Computed values

- amorphous In-Zn-O with In:Zn = 1:5, H atom (neighbours Zn at 1.76 Å (which has 3 O), Zn at 1.78 Å (3 O), Zn at 1.88 Å (3 O); nearest O at 2.70 and 2.79 Å) at an O vacancy holding one H (charge -1; as H on metal; the missing O was bonded to 4 Zn; nearest metals Zn at 1.9 Å, Zn at 1.9 Å, Zn at 2.0 Å, Zn at 2.5 Å and In at 3.0 Å): LAK on r²SCAN geometries (remark: such values missed their lab check, which had only other elements; a learned potential made the glass; it may ionize in a larger cell; metals trap two of the electrons, and in HSE06 such forms are almost never as stable as charge +1) electric quadrupole coupling constant C_Q of the ²H nucleus 0.039 MHz, asymmetry η_Q of the quadrupole coupling tensor 0.79
- wurtzite aluminum nitride (P63mc, hexagonal), Mg-Zr pair (Mg_{Al}–Zr_{Al}), charge -1, spin 1/2, about Cs symmetry, nucleus: Al with 4 N at 1.87 to 1.88 Å, 2.96 Å from the atom with the most spin, mean of 2 alike: HSE (remark: the isotropic part lacks core polarization) ²⁷Al Fermi contact coupling A_iso 15.9 MHz, b(²⁷Al) = (A_∥ − A_iso)/2 0.49 MHz
- dissociation of adsorbed CH3OH into adsorbed CH2OH and H on Ru(0001) with 1.9 preadsorbed Cp ligands per nm², 1.59 nm² cell: RPBE//rev-vdW-DF2 (remark: the reactant is unbound in this method, so this means little) activation barrier relative to the adsorbed reactant 0.85 eV
- orthorhombic hafnium oxide (HfO2) (Pca21, orthorhombic), Sr-Sr pair (Sr_{Hf}–Sr_{Hf}), charge 0, spin 1, about C1 symmetry, nucleus: O with 1 O at 2.07 Å, 2 Hf at 2.10 to 2.11 Å and 1 Sr at 2.32 Å, with the most spin: r²SCAN on HSE06 geometries (remark: the electron may be partly the host's own) ¹⁷O NQCC -9.17 MHz, net spin within the atom's Voronoi cell 0.579 electrons
- In-Ga-Zn oxide (amorphous, 2:1:1 metal atomic ratio), O atom (bonded to 2 In and 2 Zn; 2.49 Å from the defect) at an O vacancy with one H 2.6 Å away (charge -1; as H on metal; the missing O was bonded to 2 In and 2 Zn; the metals nearest to the vacant site are Zn at 1.6 Å, In at 1.9 Å, In at 2.1 Å, Zn at 2.5 Å and Zn at 3.5 Å): r²SCAN (remark: not checked against measurements; a learned potential made the glass; metals trap two of the electrons, and in HSE06 such forms are almost never as stable as charge +1; without the cell's charged background, about 0.2 eV higher per unit of positive charge; with the core hole its sign may differ) O 1s binding energy shift in the initial-state approximation, relative to the O mean in the pristine film 0.53 eV, initial-state contribution to the O 1s binding energy shift, referenced to the same atom with no defect present 0.25 eV
- GaSb (F-43m), Ge on Sb's site at the Sb core of the 30° Shockley partial, Burgers vector 1/6⟨112⟩, line along ⟨110⟩, glide plane (111), core structure: glide set, with its core atoms paired along the line, one defect per 17.3 Å of line: HSE06 on r²SCAN geometries (remark: the same calculation in r2SCAN missed its lab check in Si; includes the potential of a charged line, which depends on the cell; an electronic state is unsure) segregation energy to the dislocation with E_F at VBM + 0.1 eV, sign chosen so that positive means attraction 0.29 eV, segregation energy to the dislocation with E_F at VBM + 0.65 eV, sign chosen so that positive means attraction 0.29 eV
- HF2⁻-induced rupture of the Si–Si bond in the model SiGe cluster SiF3-Si(SiH3)2GeH3 in water, 3 further explicit waters, etchant at 1 mol/L, associative path: ωB97M-V/SMD//B3LYP-D4 (remark: this method missed its lab check; in ωB97M-V/SMD it lies below a neighboring minimum, so is no barrier from that side) Gibbs free energy of the fourth transition state (H transfer) relative to the separated reactants at 25 °C -10.1 kJ/mol
- H-covered Ge(001)-2×1, reaction SnCl2(g) + H* → SnHCl2* (insertion in a surface bond) at a surface Sn atom next to Ge, 2.56 nm² cell: transition-state theory on HSE06-D3(BJ)//r²SCAN+rVV10 with a ωB97M-V cluster correction (remark: not checked against measurements) log10 of the number of barrier crossings per second per free site from the gas at 1 Torr, 300 °C -3.8, log10 of the number of barrier crossings per second per free site from the gas at 1 Torr, 400 °C -3.0, log10 of the number of barrier crossings per second per free site from the gas at 1 Torr, 500 °C -2.4, log10(k/s⁻¹) from the adsorbed state at 300 °C 1.0, log10(k/s⁻¹) from the adsorbed state at 400 °C 2.7, log10(k/s⁻¹) from the adsorbed state at 500 °C 4.0
- tin interstitial in amorphous ZrO2, charge +4, Fermi level at mid-gap, mean over cells' lowest sites: r²SCAN+rVV10 on r²SCAN geometries (remark: not checked against measurements; a learned potential made the glass) solution energy relative to bulk Sn -0.64 eV, solution energy relative to a free tin atom -4.03 eV
- gaseous ScEt(OH), name: ethyl(hydroxo)scandium: ωB97M-V//ωB97X-D3(BJ) (remark: not checked against measurements) EA_ad 0.71 eV
- pre-reaction complex of the gas-phase oxidative addition RhH(PF3)3 + NH3 → RhH2(NH2)(PF3)3, singlet: ωB97X-D3(BJ) ΔS(298 K, 1 bar) relative to separated reactants -156.1 J/(mol K), Hirshfeld fragment charge (first reactant) -0.22 e
- Si(001) with an overlayer of HfO2, Hf atom (bonded to 5 O at 2.02 to 2.18 Å; 2.1 Å from the defect's centre; 2.5 Å into the amorphous HfO2 from the interface) at an O vacancy (charge 0; 2.7 Å into the amorphous HfO2 from the interface) in a stack: r²SCAN ΔSCF on HSE06 geometries (remark: atoms' shifts narrowly missed their lab check; one small model of the interface; the frozen core made Hf's shifts 21% too large in test molecules) Hf 4f CLS vs. the same atom with the defect absent -0.47 eV